HSE06 run on ordered Hf0.5Zr0.5O2 (space group P21), chromium interstitial (Cr_i), ordered phase of the alloy (remark: a lower state may be missing; this method missed its lab check on levels) finished: emission width at 300 K (hole capture at charge +2) = 0.66 eV